Calculations on HfCl4 adsorbed on a full inhibitor layer of bis(dimethylamino)dimethylsilane (bound by SiMe2(NMe2)2 + H* → SiC4H12N* + C2H7N; 2.0 per nm²), less one molecule per cell, on β-Si3N4(0001) surface terminated with 6.0 OH nm⁻² and 6.0 NH nm⁻² (1.50 nm² supercell) with transition-state theory on ωB97M-V//r2SCAN+rVV10 (remark: not checked against measurements; the slab has a lower form; with estimated vibrations) yield a Arrhenius activation energy of molecular desorption (250 °C) of 1.74 eV, a log10 of the rate constant of molecular desorption in s⁻¹ (150 °C) of -2.7, a log10 of the rate constant of molecular desorption in s⁻¹ (250 °C) of 1.3 and a log10 of the rate constant of molecular desorption in s⁻¹ (350 °C) of 4.0.
With transition-state theory on rev-vdW-DF2//r2SCAN+rVV10, we obtain for tricarbonyl(2,3-dimethylbutadiene)ruthenium adsorbed on a full inhibitor layer of butylphosphonic acid (bound by BuPO3H2 + OH* → PC4H10O3* + H2O; 3.4 per nm²), less one molecule per cell, on OH-terminated amorphous SiO2 (4.1 OH nm⁻²) (1.45 nm² supercell) (remark: not checked against measurements; one patch of a glass that a learned potential made; the slab has a lower form; with estimated vibrations) a Arrhenius activation energy of molecular desorption (250 °C) of 0.61 eV, a log10 of the rate constant of molecular desorption in s⁻¹ (150 °C) of 11.1 and a log10 of the rate constant of molecular desorption in s⁻¹ (250 °C) of 12.5.
Calculations on MoO2Cl2 adsorbed on a full inhibitor layer of aniline (bound by aniline → C6H6N* + ½ H2; 4.5 per nm²), less one molecule per cell, on bare TiN(100) (1.78 nm² cell) with transition-state theory on rev-vdW-DF2//r2SCAN+rVV10 (remark: not checked against measurements; with estimated vibrations) yield a Arrhenius activation energy of molecular desorption (400 °C) of 3.38 eV, a log10 of the rate constant of molecular desorption in s⁻¹ (250 °C) of -13.5, a log10 of the rate constant of molecular desorption in s⁻¹ (400 °C) of -6.2 and a log10 of the rate constant of molecular desorption in s⁻¹ (550 °C) of -1.6.
Calculations on bis(ethylcyclopentadienyl)ruthenium adsorbed on a full inhibitor layer of benzaldehyde (bound by benzaldehyde → C7H5O* + ½ H2; 2.5 per nm²) on bare Ru(0001) slab (1.57 nm² supercell) with transition-state theory on rev-vdW-DF2//r2SCAN+rVV10 (remark: not checked against measurements; with estimated vibrations) yield a Arrhenius activation energy of molecular desorption (250 °C) of 0.78 eV, a log10 of the rate constant of molecular desorption in s⁻¹ (150 °C) of 8.9, a log10 of the rate constant of molecular desorption in s⁻¹ (250 °C) of 10.7 and a log10 of the rate constant of molecular desorption in s⁻¹ (350 °C) of 11.9.
Calculations on HfI4 adsorbed on a-MoO3 with 4.1 OH/nm² (Mo native oxide model) (1.46 nm² supercell) with transition-state theory on HSE06-D3(BJ)//r2SCAN+rVV10 (remark: not checked against measurements; includes a rearrangement of the surface; one patch of a glass that a learned potential made) yield a Arrhenius activation energy of molecular desorption (250 °C) of 1.35 eV, a log10 of the rate constant of molecular desorption in s⁻¹ (150 °C) of 2.1, a log10 of the rate constant of molecular desorption in s⁻¹ (250 °C) of 5.2, a log10 of the rate constant of molecular desorption in s⁻¹ (350 °C) of 7.2 and a log10 of the rate constant of molecular desorption in s⁻¹ (450 °C) of 8.7.
Calculations on Mo(CO)6 adsorbed on a full inhibitor layer of bis(dimethylamino)dimethylsilane (bound by SiMe2(NMe2)2 + H* → SiC4H12N* + C2H7N; 1.8 per nm²) on OH-terminated amorphous Al2O3 (7.2 OH nm⁻²) (1.11 nm² supercell) with transition-state theory on HSE06-D3(BJ)//r2SCAN+rVV10 (remark: not checked against measurements; one patch of a glass that a learned potential made; the slab has a lower form; with estimated vibrations) yield a Arrhenius activation energy of molecular desorption (250 °C) of 0.47 eV, a log10 of the rate constant of molecular desorption in s⁻¹ (150 °C) of 10.7, a log10 of the rate constant of molecular desorption in s⁻¹ (250 °C) of 11.8 and a log10 of the rate constant of molecular desorption in s⁻¹ (350 °C) of 12.6.
Calculations on dichlorobis(cyclopentadienyl)hafnium adsorbed on a full inhibitor layer of aniline (bound by aniline → C6H6N* + ½ H2; 2.0 per nm²), less one molecule per cell, on bare W(110) slab (1.48 nm² supercell) with transition-state theory on optB88-vdW//r2SCAN+rVV10 (remark: not checked against measurements; with estimated vibrations) yield a Arrhenius activation energy of molecular desorption (250 °C) of 1.45 eV, a log10 of the rate constant of molecular desorption in s⁻¹ (150 °C) of 1.5, a log10 of the rate constant of molecular desorption in s⁻¹ (250 °C) of 4.8 and a log10 of the rate constant of molecular desorption in s⁻¹ (350 °C) of 7.0.
With transition-state theory on HSE06-D3(BJ)//r2SCAN+rVV10, we obtain for hexafluoroacetylacetone (enol) adsorbed on OH-terminated amorphous HfO2 (6.7 OH nm⁻²) (1.19 nm² supercell) (remark: not checked against measurements; one patch of a glass that a learned potential made) a Arrhenius activation energy of molecular desorption (250 °C) of 0.98 eV, a log10 of the rate constant of molecular desorption in s⁻¹ (150 °C) of 6.4, a log10 of the rate constant of molecular desorption in s⁻¹ (250 °C) of 8.6, a log10 of the rate constant of molecular desorption in s⁻¹ (350 °C) of 10.1 and a log10 of the rate constant of molecular desorption in s⁻¹ (450 °C) of 11.2.